Calculated properties

Crystal; Case; Functional; Remark; Result
SiO2(101) surface (α-cristobalite) bearing 4.9 OH/nm² as single silanols; reaction O-H* + B(OEt)3 → O-B(OEt)2* + EtOH (first ligand exchange), surface cell area 1.63 nm²; ωB97M-V//r2SCAN+rVV10; not checked against measurements; "adsorption energy before reaction (negative if bound) -1.10 eV; reaction energy (from the separated reactants to the separated products) -0.37 eV; reaction energy (from the separated reactants to the separated products, at the best site found) -0.53 eV; reaction energy (from the separated reactants to the adsorbed products, before desorption) -1.00 eV; desorption energy of the gaseous product 0.63 eV"
gas-phase dissociative electron attachment e⁻ + AlH2(nBu) → AlH(nBu) + H⁻; -; ωB97M-V//ωB97X-D3(BJ); not checked against measurements; thermochemical threshold energy at 0 K 2.93 eV
gaseous ZrCl2; name: zirconium dichloride; ωB97M-V without VV10//ωB97X-D3(BJ); not checked against measurements; mean static electronic polarizability 13.9 Å³
reaction Ir(CH2CHCHCH2)(Cp)* → Ir(cyclo[CCHCHCHCH])(CH2CHCHCH2)* + H* on Ir(111); -; RPBE//rev-vdW-DF2; the reactant is unbound in this method, so this means little; activation barrier from the adsorbed reactant 0.64 eV
surface reaction Mo(C2H5)F4_ads → Mo(C2H4)F4_ads + H_ads on single-crystal Mo(110); -; r2SCAN+rVV10//rev-vdW-DF2; this method puts whole depositions too far uphill; reaction energy (each species adsorbed separately) -0.91 eV
gaseous C3F6; name: hexafluoropropene; ωB97M-V//ωB97X-D3(BJ); -; "C 2p share of the extra electron's orbital in the relaxed anion 63 %; F 2p share of the extra electron's orbital in the relaxed anion 15 %; C 2s share of the extra electron's orbital in the relaxed anion 13 %; share of the extra electron's orbital in the relaxed anion that lies outside the free atoms' occupied shells 9 %; root-mean-square radius of the extra electron's orbital in the relaxed anion 1.7 Å"
polar orthorhombic (Pca21) HfO2 with Ce on 12.5% of the cation sites, with the dopants filling adjacent cation planes in turn, normal to the polar phase's b axis; stress-free, Hf28Ce4O64 cell; hybrid DFT (HSE06); not checked against measurements; mean optical permittivity 4.57
a-InGaZnO4; O atom (bonded to 1 In, 1 Ga and 1 Zn at 1.87 to 2.09 Å), defect-free quenched configuration #1; HSE06 on r2SCAN geometries; "such values missed their lab check; a learned potential made the glass"; quadrupole coupling C_Q of ¹⁷O 4.44 MHz